{"formula": "2H-copper aluminum oxide", "sg": "No. 194", "case": "(10-10) slab, thickness t = 7.4 Å", "xc": "PBEsol+U", "conduction band minimum below the vacuum level [eV]": 3.45}
{"formula": "BaZrN2", "case": "(100) film, about 10 Å thick", "xc": "HSE06", "conduction band minimum below the vacuum level [eV]": 1.20}
{"formula": "SC16 gallium arsenide", "case": "(001) slab, thickness t = 10.4 Å", "xc": "GGA-PBEsol", "conduction band minimum below the vacuum level [eV]": 4.22, "experiment": "GaAs (cubic, F-43m): electron affinity = 4.07 eV"}
{"formula": "YScCS", "sg": "No. 160", "case": "(11-20) slab, thickness t = 3.6 Å", "xc": "WC", "conduction band minimum below the vacuum level [eV]": 1.90}
{"formula": "MgPb2SnSe4", "sg": "No. 12", "case": "(010) slab, thickness t = 10.4 Å", "xc": "r2SCAN+rVV10", "conduction band minimum below the vacuum level [eV]": 4.12}
{"formula": "MgCd2Cl6", "case": "neutral Cl vacancy (next to 1 Cd and 2 Mg) in a sheet, 27-atom cell", "xc": "r²SCAN", "remark": "doubtful", "conduction band minimum below the vacuum level [eV]": 4.27}
{"formula": "Rb2HgO2", "sg": "No. 139", "case": "(110) slab, thickness t = 5.8 Å", "xc": "HSE12s+SOC", "conduction band minimum below the vacuum level [eV]": 1.14}
{"formula": "RbClF", "sg": "No. 139", "case": "(001) slab, thickness t = 9.2 Å", "xc": "vdW-DF-cx", "conduction band minimum below the vacuum level [eV]": 2.94}
{"formula": "InGa4P4As", "sg": "No. 160", "case": "(11-20) slab, thickness t = 7.9 Å", "xc": "GGA-PBEsol", "conduction band minimum below the vacuum level [eV]": 4.13}
{"formula": "WSTe", "sg": "No. 44", "case": "sheet, 2 layers thick", "xc": "rVV10", "conduction band minimum below the vacuum level [eV]": 3.91}
{"formula": "CdSbI", "sg": "No. 11", "case": "sheet, 2 layers thick", "xc": "HSE06+D3(BJ)", "conduction band minimum below the vacuum level [eV]": 4.73}
{"formula": "Ag2HgSiSeTe3", "sg": "Cm", "case": "(010) surface, 8.8 Å film", "xc": "r²SCAN", "conduction band minimum below the vacuum level [eV]": 4.14}
{"formula": "Ga2Si2O7", "sg": "No. 14", "case": "(010) slab, thickness t = 14.1 Å", "xc": "r2SCAN+D3(BJ)", "conduction band minimum below the vacuum level [eV]": 4.55}
{"formula": "ordered Cd0.5Zn0.5O", "sg": "No. 33", "case": "(010) slab, thickness t = 10.3 Å", "xc": "HLE16", "conduction band minimum below the vacuum level [eV]": 4.81}
{"formula": "FeNiSe4", "sg": "No. 14", "case": "(001) slab, thickness t = 11.5 Å", "xc": "HSE06", "remark": "doubtful", "conduction band minimum below the vacuum level [eV]": 4.44}
{"formula": "AgSbGa2S5", "case": "sheet", "xc": "HSE06", "remark": "doubtful", "conduction band minimum below the vacuum level [eV]": 4.07}
{"formula": "Cs3Au2Br", "sg": "P4/mmm", "case": "(110) surface, 8.9 Å film", "xc": "GGA-PBEsol", "conduction band minimum below the vacuum level [eV]": 2.11}
{"formula": "K2VBr6", "sg": "No. 12", "case": "(001) slab, thickness t = 11.8 Å", "xc": "HSE06", "conduction band minimum below the vacuum level [eV]": 5.01}
{"formula": "ordered Mg0.2Cd0.8S", "sg": "No. 160", "case": "(11-20) slab, thickness t = 4.1 Å", "xc": "HSE06", "conduction band minimum below the vacuum level [eV]": 3.39}
{"formula": "Cd4ZnSe5", "sg": "R3m", "case": "(11-20) surface, 6.3 Å film", "xc": "GGA-PBEsol", "conduction band minimum below the vacuum level [eV]": 4.11}
{"formula": "K2HOBr", "sg": "No. 11", "case": "(010) slab, thickness t = 6.3 Å", "xc": "HSE06", "conduction band minimum below the vacuum level [eV]": 1.25}
{"formula": "Pb2SnSTe2", "sg": "No. 164", "case": "(11-20) slab, thickness t = 4.4 Å", "xc": "HSE06", "conduction band minimum below the vacuum level [eV]": 3.20}
{"formula": "BaAuSbSe3", "sg": "No. 11", "case": "(010) slab, thickness t = 8.1 Å", "xc": "HSE06", "conduction band minimum below the vacuum level [eV]": 3.60}
{"formula": "La2ZnIrO6", "sg": "No. 14", "case": "(010) slab, thickness t = 11.5 Å", "xc": "r2SCAN+D3(BJ)", "conduction band minimum below the vacuum level [eV]": 4.58}
{"formula": "RbTlO", "sg": "No. 12", "case": "(010) slab, thickness t = 11.0 Å", "xc": "r²SCAN", "conduction band minimum below the vacuum level [eV]": 1.61}
{"formula": "alpha-gallium oxide", "sg": "No. 167", "case": "(11-20) slab, thickness t = 7.5 Å", "xc": "r²SCAN", "conduction band minimum below the vacuum level [eV]": 5.16, "experiment": "Ga2O3 (β): electron affinity = 4 eV (bulk)"}
{"formula": "chalcopyrite-ordered GaAs0.5Sb0.5", "case": "(110) slab, thickness t = 6.3 Å", "xc": "HSE06", "conduction band minimum below the vacuum level [eV]": 4.51}
{"formula": "PbBiO2F", "sg": "P21/m", "case": "(001) surface, 14.4 Å film", "xc": "HISS", "conduction band minimum below the vacuum level [eV]": 1.82}
{"formula": "Fr2NbSeBr5", "sg": "I4mm", "case": "(100) surface, 15.1 Å film", "xc": "TM", "conduction band minimum below the vacuum level [eV]": 4.59}
{"formula": "LaOH", "sg": "No. 216", "case": "(110) slab, thickness t = 9.9 Å", "xc": "r2SCAN+rVV10", "conduction band minimum below the vacuum level [eV]": 0.95}
{"formula": "ordered Hg0.5Zn0.5S", "sg": "No. 26", "case": "(010) slab, thickness t = 13.8 Å", "xc": "GGA-PBEsol", "conduction band minimum below the vacuum level [eV]": 4.67}
{"formula": "MgCd2Se3", "sg": "No. 164", "case": "(10-10) slab, thickness t = 10.3 Å", "xc": "MS2", "conduction band minimum below the vacuum level [eV]": 4.41}